Simulation summary

diamond-cubic Ge (space group Fd-3m), Rh on Ge's site, charge -1, no free-carrier scattering, 1e20 defects/cm³; PBEsol (partly with r2SCAN force constants) + T-matrix and Boltzmann transport (remark: the same calculation in r2SCAN missed its lab check on dopants that give free carriers; rough, as its electronic state depends on the k-points; the host's gap nearly or wholly closes in this functional; the force constants are rough; sensitive to a small gap between the defect's levels); lattice thermal conductivity at 200 K: 21.9 W/(m K); lattice thermal conductivity at 400 K: 14.5 W/(m K); lattice thermal conductivity at 600 K: 10.9 W/(m K)
the aqueous oxidation of the Ge-Si bond of Ge(SiH3)3-SiH3 (a cluster model of SiGe) by H2O2, 3 further explicit waters, etchant at 1 mol/L, one-step oxidation; ωB97M-V/SMD//B3LYP-D4 (remark: this method missed its lab check); Gibbs energy of the reactant complex relative to the separated reactants (25 °C): 27.5 kJ/mol; Gibbs energy of the transition state relative to the separated reactants (Ge-O forms, Si-O forms, Ge-Si breaks, O-O breaks and 3 H transfers, 25 °C): 122.3 kJ/mol; Gibbs energy of the product complex relative to the separated reactants (25 °C): -378.8 kJ/mol
Mo (space group No. 229), substitutional Hf on the Mo site at the 1/2⟨111⟩ 71° mixed dislocation, b = 1/2⟨111⟩, ξ ∥ ⟨111⟩, (110) glide plane, defect repeated periodically every 8.1 Å along the line; PBEsol (remark: the same calculation in r2SCAN missed its lab check in other metals); binding energy to the dislocation (positive if they attract): 0.59 eV
amorphous InGaZnO4 bearing 6.9 OH groups per square nanometer, Cl atom (in Cl3HOTa; bonded to Ta; accepting an H bond from O; one of 2 alike) of the adsorbed product of the step O-TaCl4* + H2O → O-TaCl3(OH)* + HCl (earlier: TaCl5 binds at O-H and loses Cl as HCl), at a coverage of 0.86/nm²; r2SCAN on r2SCAN+rVV10 geometries (remark: one small patch, and a learned potential made the glass; the surface is metastable, as it has a lower form; the product may have lower forms); Bader charge of Cl (ground state): -0.67 e; Bader charge of Cl (with the core hole, counting its charge): 0.05 e; adsorbate's gain of Bader electrons with the core hole (which overstates the charge transfer): 0.21; range of the initial-state Cl 2p3/2 shifts over the like atoms (highest less lowest): 0.07 eV
amorphous In-Ga-Zn oxide (In:Ga:Zn = 1:3:2), Ga atom (neighbours O at 1.85, 1.89, 1.97 and 2.20 Å; H at 1.71 Å; nearest metal Ga at 2.82 Å; 1.71 Å from the defect) at an O vacancy holding one H (charge +1; as H on metal; the missing O was bonded to 1 In, 1 Ga and 1 Zn; nearest metals Zn at 1.7 Å, Ga at 2.0 Å, In at 2.6 Å, Ga at 3.1 Å and Ga at 3.2 Å); r2SCAN (remark: not checked against measurements; a learned potential made the glass; without the cell's charged background, about 0.2 eV higher per unit of positive charge; with the core hole its sign may differ); initial-state Ga 1s binding-energy shift (relative to its element's mean in the defect-free film): 0.68 eV; initial-state Ga 1s binding-energy shift (relative to the same atom without the defect): 0.49 eV
clean Cu(111), TaCl5 adsorbed on a full inhibitor layer of butanethiol (bound by BuSH → C4H9S* + ½ H2; 6.1 per nm²), lateral cell area 1.48 nm², under 10 Pa of gas; transition-state theory on rev-vdW-DF2//r2SCAN+rVV10 (remark: not checked against measurements; with estimated vibrations); log10 of the equilibrium fractional coverage by the intact molecule, ignoring reactions (400 °C): -10.2
amorphous In-Ga-Zn oxide (In:Ga:Zn = 2:1:2), O atom (neighbours Ga at 1.89 Å (which has 4 O), Zn at 1.97 Å (3 O), In at 2.24 Å (6 O), In at 2.50 Å (6 O); 3.17 Å from the defect) at an O vacancy (charge +1; the missing O was bonded to 2 In, 1 Ga and 1 Zn; nearest metals Zn at 1.9 Å, In at 2.2 Å, Ga at 2.4 Å, In at 2.6 Å and Zn at 3.1 Å); HSE06 on r2SCAN geometries (remark: not checked against measurements; a learned potential made the glass; it may ionize in a larger cell; this form is never the stable one in HSE06); isotropic ¹⁷O hyperfine coupling: -66.8 MHz; principal ¹⁷O hyperfine value (smallest in size): -61.6 MHz; principal ¹⁷O hyperfine value (middle in size): -61.9 MHz; principal ¹⁷O hyperfine value (largest in size): -77.0 MHz
alpha-Al2O3 (space group R-3c), P on O's site; G0W0@r2SCAN + r2SCAN relaxation energies (remark: the host's gap may be too narrow; not converged with the cell's size; not checked against measurements); transition level above valence band (+1/0): 4.37 eV; transition level above valence band (0/-1): 5.20 eV
surface reaction CHCHCCH(ads) + O(ads) → CHCCHC(ads) + OH(ads) on Ru(10-11); RPBE//rev-vdW-DF2 (remark: not checked against measurements); reaction energy (each species adsorbed separately): 0.29 eV
amorphous In-Ga-Zn oxide (In:Ga:Zn = 4:2:3), O atom (bonded to 2 In and 1 Zn; 3.00 Å from the defect) at interstitial H (charge -1; as H on metal; nearest metals Zn at 1.7 Å, In at 2.0 Å, Zn at 2.4 Å, Ga at 3.2 Å and In at 3.2 Å); r2SCAN (remark: such values missed their lab check; a learned potential made the glass; usually not the lowest form at this charge); quadrupole coupling C_Q of ¹⁷O: 5.51 MHz; field-gradient asymmetry η: 0.27
N on O's site in amorphous Ga-Zn oxide (Ga:Zn = 5:1), at an O site originally bonded to Ga at 1.86 Å, Ga at 1.89 Å, Ga at 1.98 Å; HSE06 (remark: a learned potential made the glass; not checked against measurements, and a related check on crystals missed; one site in one model; may include the glass's own relaxation); transition level above valence band (+1/-1): 1.56 eV
monolayer WS2 on a polar monolayer of α-In2Se3-type Ga2S3, 2×2 on √3×√3 cells, rotated by 30°, the polar layer strained to fit, as the polar layer's dipole switches from away from WS2 to toward it; optB86b-vdW (remark: not checked against measurements); change in energy: 0.65 meV/Å²; change in the electrostatic potential step (vacuum above minus below): 2.678 V; change in the valence band offset (WS2's edge minus the polar layer's): -1.305 eV; change in the conduction band offset (WS2's edge minus the polar layer's): -1.292 eV; change in the mean electrostatic potential at WS2's atoms relative to the polar layer's: 1.295 V
cubic diamond (C), Zr at a substitutional site, charge-neutral; r2SCAN; distance from Zr to C (the 3 nearest C): 1.89 Å; stretching force constant between Zr and C (the 3 nearest C): 34.2 eV/Å²; distance from Zr to C (the 4th nearest C): 2.11 Å; stretching force constant between Zr and C (the 4th nearest C): 17.7 eV/Å²
zinc-blende InP, Se substituting for P, charge state +1; r2SCAN; on-site force constant of Se (in any direction): 6.8 eV/Å²
w-AlN:B with B at 4.17% of cation sites, (0001) film, +2% epitaxial strain, one Al46B2N48 SQS supercell; LDA (remark: not checked against measurements); static permittivity perpendicular to c (at fixed strain): 8.65; static permittivity along c (at fixed strain): 10.11
Ge–Ge bond scission in the Ge model cluster Ge(GeH3)2F–GeH3 by F⁻(aq), 3 additional explicit water molecules, 1 M etchant, associative mechanism; LC-ωPBE-D3(BJ)/SMD//B3LYP-D4 (remark: this method missed its lab check; no saddle was found, so a constrained structure stands in for it; in ωB97M-V/SMD it lies below a neighboring minimum, so is no barrier from that side); Gibbs energy of the first transition state relative to the separated reactants (Ge-F forms, 25 °C): 32.0 kJ/mol
the reaction AlH(N(CH3)3)* → Al(N(CH3)3)* + H* on Ir(111); RPBE//rev-vdW-DF2 (remark: this method puts whole depositions too far uphill; a bond is so stretched that an adsorbate may be little more than its pieces); reaction energy (each species adsorbed separately): -0.01 eV
intermediate in the aqueous oxidation of the Si-Ge bond of Si(GeH3)(OH)2-GeH3 (a cluster model of SiGe) by H2O2 with NH3, 3 further explicit waters, etchant at 1 mol/L, its parts already together, multistep oxidation; at this point: adduct; B3LYP-D4/C-PCM; Si-Ge distance (bond to the leaving group): 2.432 Å
gaseous Ga(PH3), name: (phosphine)gallium; ωB97M-V//ωB97X-D3(BJ) (remark: not checked against measurements); vertical ionization energy: 5.43 eV; adiabatic ionization energy: 5.29 eV; vertical electron affinity: 0.11 eV; adiabatic electron affinity: 0.23 eV; anion vertical detachment energy: 0.28 eV
pristine C54-TiSi2(001), reaction aniline → NHPh* + H* (by N-H scission, with further changes of bonds), lateral cell area 1.57 nm², under 10 Pa of gas; transition-state theory on rev-vdW-DF2//r2SCAN+rVV10 (remark: this method missed its lab check on sticking probabilities; includes a rearrangement of the surface; other bonds change too; the slab has a lower form); Arrhenius activation energy of the reaction from the adsorbed state (250 °C): 0.78 eV; log10 of the rate constant of the reaction from the adsorbed state in s⁻¹ (250 °C): 5.0
baddeleyite (ZrO2), migration of the C interstitial, path: the lowest for long-range travel along one line, charge +4; PBEsol (remark: a rival form or path lies close; not checked against measurements); lowest principal value of the saddle's elastic dipole less the ground state's orientation average (positive if it expands the crystal): -19.9 eV; middle principal value of the saddle's elastic dipole less the ground state's orientation average (positive if it expands the crystal): -8.8 eV; highest principal value of the saddle's elastic dipole less the ground state's orientation average (positive if it expands the crystal): 10.7 eV
rutile GeO2 (space group P42/mnm), Br on O's site; r2SCAN with HSE06 band edges (remark: a further charge may be stable; this method missed its lab check); highest stable charge: 1 e; lowest stable charge: 0.00 e
MgZr2 (space group R-3m), r2SCAN structure; r2SCAN + SOC + Boltzmann transport with a constant mean free path (remark: not checked against measurements); transverse orbital magnetoresistance Δρ/ρ (averaged over three axes, with field times mean free path at 100 T nm): 0.62 %; transverse orbital magnetoresistance Δρ/ρ (averaged over three axes, with field times mean free path at 1000 T nm): 34 %; longitudinal orbital magnetoresistance Δρ/ρ (averaged over three axes, with field times mean free path at 100 T nm): 0.45 %; longitudinal orbital magnetoresistance Δρ/ρ (averaged over three axes, with field times mean free path at 1000 T nm): 22 %
AlN(10-10)-supported Sn_3 cluster (bare support), unreacted adsorbed state; rev-vdW-DF2 (remark: the same calculation in r2SCAN+rVV10 missed its lab check); energy of the heaped or upright form less the flat-lying form: 1.21 eV
RhSi (space group No. 62), (100) surface plane, outer planes as cut: Si/Si/Rh/Rh at depths of 0.0/0.7/1.7/1.8 Å, axes: 5.6 × 3.1 × 6.4 Å; RPBE//rev-vdW-DF2 (remark: not checked against measurements); work function: 4.8 eV
a-InGaZnO (In:Ga:Zn = 1:1:4), In atom (bonded to 6 O; 3.80 Å from the defect) at an O vacancy holding one H (charge -1; as H on metal; the missing O was bonded to 1 In and 2 Zn; nearest metals Zn at 1.9 Å, Zn at 1.9 Å, In at 2.5 Å, Zn at 3.0 Å and Ga at 3.1 Å); r2SCAN (remark: not checked against measurements; a learned potential made the glass; metals trap two of the electrons, and in HSE06 such forms are almost never as stable as charge +1; includes a lasting rearrangement of the glass; without the cell's charged background, about 0.2 eV higher per unit of positive charge; with the core hole its sign may differ); initial-state In 1s binding-energy shift (relative to its element's mean in the defect-free film): -0.29 eV; initial-state In 1s binding-energy shift (relative to the same atom without the defect): 0.00 eV
NH2 on Si(111) terminated by one H atom per surface Si atom, coverage 0.87 × 10¹⁴ cm⁻², molecular state; RPBE-D3//r2SCAN+rVV10 (remark: not checked against measurements; at best metastable, as a reacted form is lower in r2SCAN+rVV10; a bond of the surface opens); adsorption energy (negative if bound): -1.14 eV
H-atom loss on electron ionization of gaseous InH3(AsH3) (products: InH2(AsH3)⁺ + H + 2 e⁻); B2GP-PLYP-D3(BJ)//ωB97X-D3(BJ) (remark: not checked against measurements); thermochemical threshold energy at 0 K: 8.83 eV
F-doped amorphous In-Ga-O (one F_O, In:Ga = 1:5), Ga–O bond distances of 1.87, 1.91 and 1.92 Å at this oxygen site before the defect is introduced; HSE06 (relaxed in HSE06) (remark: a learned potential made the glass; not checked against measurements; one site in one model; includes a lasting rearrangement of the glass); transition level below conduction band (+1/-1): -0.73 eV
α-GaN, Au interstitial; DD-RSH-CAM; distance from the Au atom to its nearest neighbour, N (charge +1): 1.95 Å
a parallel bilayer of BN sliding from Ab Bc to Ab Ca stacking, at -2% biaxial strain, sites lettered from the bottom, anions in capitals; LDA (remark: not checked against measurements); energy of a shear domain wall (Frenkel-Kontorova model): 0.728 eV/nm; energy of a tensile domain wall (Frenkel-Kontorova model): 1.224 eV/nm; width of a tensile domain wall (Frenkel-Kontorova model): 11.32 nm
monoclinic HfO2 (space group No. 14), N substituting for O paired with N substituting for O, charge -1, spin 1/2, on the O site with 4 Hf at a mean 2.20 Å and the O site with 4 Hf at a mean 2.20 Å, about Ci symmetry, nucleus: O with 4 Hf at 2.14 to 2.26 Å, 2.78 Å from the atom with the most spin, mean of 2 alike; r2SCAN on HSE06 geometries (remark: this charge is never the stable one; in a test radical the isotropic part was over 25% off the all-electron value); isotropic ¹⁷O hyperfine coupling a: -5.26 MHz; axial ¹⁷O hyperfine coupling b (A∥ = a + 2b): -3.01 MHz